Within revPBE, CuZr [Cm] (-3% biaxial strain in the (010) plane) is found to have a DOS within ~0.2 eV of E$_{F}$ of 1.023 states/eV per atom.
Co2SiGe [Pmc21] (+1.6% uniaxial strain along [100], other dimensions held) was studied in PBE, where its DOS within ~0.2 eV of E$_{F}$ equals 0.716 states/eV per atom, its strain energy per atom equals 1.720 meV atom⁻¹ and its σ$_{uniaxial}$ (tensile > 0) equals 2.811 GPa.
ordered Ge$_{1.5}$Si$_{0.5}$C [P3m1] was studied in rVV10, where its DOS within ~0.2 eV of E$_{F}$ equals 0.297 states/eV per atom.
Within PBE, TiGe [P6$_{3}$/mmc] is found to have a DOS within ~0.2 eV of E$_{F}$ of 0.304 states/eV per atom.
Within r2SCAN+D3(BJ), HgSiN2 [P-6m2] is found to have a DOS within ~0.2 eV of E$_{F}$ of 0.435 states/eV per atom and an average Fermi velocity of 4.317 10⁵ m/s.
Within LDA, TaMoCo4 [F-43m] is found to have a DOS within ~0.2 eV of E$_{F}$ of 1.729 states/eV per atom.
Zr$_{2}$VCN$_{2}$ [P$\bar{3}$m1] was studied in PBEsol (remark: doubtful), where its DOS within ~0.2 eV of E$_{F}$ equals 0.444 states/eV per atom.
titanium monoaluminide (TiAl) [P$\bar{6}$m2] was studied in PBEsol, where its DOS within ~0.2 eV of E$_{F}$ equals 1.251 states/eV per atom and its average Fermi velocity equals 2.965 10⁵ m/s.
Within PBEsol, CrMnO4 [Cmmm] is found to have a DOS within ~0.2 eV of E$_{F}$ of 0.355 states/eV per atom, a spin polarization around the Fermi energy of -67.99 % and a max. atomic spin moment m$_{s}$ of 2.147 Bohr magnetons.
PbSi$_{3}$C$_{3}$Sn [Cm] was studied in PBE, where its DOS within ~0.2 eV of E$_{F}$ equals 0.237 states/eV per atom.
Within WC, NiCu$_{4}$ [R$\bar{3}$m] (+1.2% uniaxial strain along [0001]) is found to have a DOS within ~0.2 eV of E$_{F}$ of 0.471 states/eV per atom.
Within LDA, VPtTe$_{4}$ [P2/m] is found to have a DOS within ~0.2 eV of E$_{F}$ of 0.658 states/eV per atom, a spin polarization around the Fermi energy of 47.53 % and a max. atomic spin moment m$_{s}$ of 1.417 Bohr magnetons.
half-Heusler MgAuSn (at 3 GPa) was studied in PBE+D3(BJ), where its DOS within ~0.2 eV of E$_{F}$ equals 0.317 states/eV per atom and its average Fermi velocity equals 10.84 10⁵ m/s.
TaNb2C3 [Immm] (-0.75% uniaxial strain along [001]) was studied in r2SCAN, where its DOS within ~0.2 eV of E$_{F}$ equals 0.320 states/eV per atom, its strain energy per atom equals 0.986 meV atom⁻¹ and its σ$_{uniaxial}$ (tensile > 0) equals -3.833 GPa.
FePtNi$_{4}$ [P3m1] (-0.5% biaxial strain in the (0001) plane) was studied in PBE, where its DOS within ~0.2 eV of E$_{F}$ equals 1.361 states/eV per atom, its spin polarization around the Fermi energy equals -72.82 % and its max. atomic spin moment m$_{s}$ equals 2.550 Bohr magnetons.
PdAuAg2 [Pmm2] was studied in PBEsol (remark: doubtful: the k-mesh, or the interpolation on it, may be too coarse), where its DOS within ~0.2 eV of E$_{F}$ equals 0.317 states/eV per atom and its average Fermi velocity equals 8.980 10⁵ m/s.
PtNiSi [F$\bar{4}$3m] was studied in PBE, where its DOS within ~0.2 eV of E$_{F}$ equals 0.625 states/eV per atom and its average Fermi velocity equals 6.524 10⁵ m/s.
TiPt [Pm$\bar{3}$m] (on the lattice of HfPt) was studied in PBE, where its DOS within ~0.2 eV of E$_{F}$ equals 1.657 states/eV per atom, its average Fermi velocity equals 3.348 10⁵ m/s and its max. atomic spin moment m$_{s}$ equals 0.000 Bohr magnetons.
Ta3Sn [Pm-3n] (+1.2% biaxial strain in the (001) plane) was studied in PBE, where its DOS within ~0.2 eV of E$_{F}$ equals 1.130 states/eV per atom, its strain energy per atom equals 5.345 meV atom⁻¹ and its average in-plane normal stress (+ tensile, − compressive) equals 3.873 GPa.
A sheet of TiTe2 was studied in PBEsol, where its DOS within ~0.2 eV of E$_{F}$ equals 0.482 states/eV per atom.
In$_{2}$SbCl [P$\bar{6}$m2] was studied in r2SCAN+rVV10, where its DOS within ~0.2 eV of E$_{F}$ equals 0.300 states/eV per atom.
Within LDA, VPtSSe3 [P3m1] (-1.6% biaxial strain in the (0001) plane) is found to have a DOS within ~0.2 eV of E$_{F}$ of 0.406 states/eV per atom, a spin polarization around the Fermi energy of 50.51 % and a max. atomic spin moment m$_{s}$ of 1.151 Bohr magnetons.
CSi$_{7}$ [Amm2] (+0.5% uniaxial strain along [010]) was studied in AM05, where its DOS within ~0.2 eV of E$_{F}$ equals 0.106 states/eV per atom.
NiAs-type cobalt monoantimonide was studied in LDA, where its DOS within ~0.2 eV of E$_{F}$ equals 0.609 states/eV per atom and its average Fermi velocity equals 5.364 10⁵ m/s.
Within LDA, Fe$_{4}$Co$_{3}$Pd [P4/mmm] is found to have a DOS within ~0.2 eV of E$_{F}$ of 0.813 states/eV per atom, a spin polarization around the Fermi energy of -58.94 % and a max. atomic spin moment m$_{s}$ of 2.727 Bohr magnetons.
Co$_{3}$Fe [Pm$\bar{3}$m] (on the lattice of Pt3Fe) was studied in PBEsol (remark: doubtful: the average over energy may be far from the value at the Fermi level itself, and can even change the other way), where its DOS within ~0.2 eV of E$_{F}$ equals 1.381 states/eV per atom.
Zr3TaC4 [Pm-3m] was studied in PBEsol, where its DOS within ~0.2 eV of E$_{F}$ equals 0.207 states/eV per atom, its Voigt–Reuss–Hill shear modulus equals 190.7 GPa, its polycrystalline Young's modulus (Hill) equals 460.6 GPa, its stiffness matrix element C11 equals 555.2 GPa, its stiffness matrix element C12 equals 116.2 GPa and its stiffness matrix element C44 equals 173.6 GPa.
Within PBEsol, B2 ScRu [Pm$\bar{3}$m] (at 4 GPa) is found to have a DOS within ~0.2 eV of E$_{F}$ of 0.894 states/eV per atom, an average Fermi velocity of 5.287 10⁵ m/s and a melting temperature T$_{m}$ of 2058 K. In experiments on ScRu (B2, Pm-3m) at ambient pressure, the melting point is 2473 K.
Ta$_{2}$VN$_{3}$ [P$\bar{6}$] (-1.5% biaxial strain in the (0001) plane) was studied in PBE (remark: doubtful), where its DOS within ~0.2 eV of E$_{F}$ equals 0.189 states/eV per atom.
Within PBEsol, BaLaCo2O6 [P4/mmm] (spins alternating (001) planes) is found to have a DOS within ~0.2 eV of E$_{F}$ of 0.816 states/eV per atom and an energy relative to the ferromagnetically initialized state of 89.95 meV per Co atom.
Within optB88-vdW, bismuth(I) iodide (BiI) [F$\bar{4}$3m] is found to have a DOS within ~0.2 eV of E$_{F}$ of 1.210 states/eV per atom and an average Fermi velocity of 3.536 10⁵ m/s.
Cr3Si-type Mo$_{3}$Os (+2.4% biaxial strain in the (001) plane) was studied in PBEsol, where its DOS within ~0.2 eV of E$_{F}$ equals 1.059 states/eV per atom, its strain energy per atom equals 30.88 meV atom⁻¹ and its average in-plane normal stress (+ tensile, − compressive) equals 12.98 GPa.